Computed values

monoclinic TiO, under biaxial strain of -1% in the (001) plane / PET-MAD-S 1.6 (machine-learned potential) / E_strained − E_unstrained 2.836 meV atom⁻¹ / mean biaxial stress (tension positive) -4.295 GPa
low quartz (SiO2), +1% uniaxial strain parallel to [1-100] / rigid-ion Morse (force field) / E_strained − E_unstrained 0.301 meV atom⁻¹ / uniaxial stress σ (positive in tension) 0.720 GPa
defect pyrochlore AgTaO3, under biaxial strain of -1.2% in the (110) plane / PBE / E_strained − E_unstrained 3.064 meV atom⁻¹ / mean biaxial stress (tension positive) -2.737 GPa
Ba3ZrTi2O9 in P4mm, +1.2% uniaxial strain along [100] / PBEsol / E_strained − E_unstrained 1.274 meV atom⁻¹ / uniaxial stress σ (positive in tension) 2.769 GPa
Ge2Si in No. 156, -1% uniaxial strain parallel to [11-20] / GFN1-xTB (tight binding) / E_strained − E_unstrained 0.802 meV atom⁻¹ / uniaxial stress σ (positive in tension) -1.078 GPa
ordered CdS0.5Se0.5 in No. 156, under biaxial strain of +0.75% in the (11-20) plane / Stillinger-Weber (force field) / E_strained − E_unstrained 1.099 meV atom⁻¹ / mean biaxial stress (tension positive) 0.885 GPa
ordered In0.5Ga0.5S in No. 164, under biaxial strain of -0.75% in the (0001) plane / PBE+D3(BJ) / E_strained − E_unstrained 1.025 meV atom⁻¹ / mean biaxial stress (tension positive) -0.835 GPa
ordered Mg0.5Zn0.5O in No. 26, +1.6% uniaxial strain parallel to [100] / PET-MAD-S 1.6 (machine-learned potential) / E_strained − E_unstrained 1.141 meV atom⁻¹ / uniaxial stress σ (positive in tension) 1.930 GPa
HfZrNb2O8 in No. 38, under biaxial strain of +1% in the (001) plane / PET-MAD-S 1.6 (machine-learned potential) / E_strained − E_unstrained 3.832 meV atom⁻¹ / mean biaxial stress (tension positive) 5.637 GPa
CuO in P42/mmc, +2.4% uniaxial strain along [001], other dimensions held / CHGNet 0.3.0 (machine-learned potential) / E_strained − E_unstrained 4.716 meV atom⁻¹ / uniaxial stress σ (positive in tension) 5.634 GPa
Cu2GaAlO4 in Pnnm, -4.5% biaxial strain in the (001) plane, other dimensions held / PBEsol / E_strained − E_unstrained 77.51 meV atom⁻¹ / mean biaxial stress (tension positive) -29.03 GPa
ordered Hf0.5Ti0.5O2 in No. 8, under biaxial strain of +1% in the (010) plane / PBE / E_strained − E_unstrained 2.266 meV atom⁻¹ / mean biaxial stress (tension positive) 2.859 GPa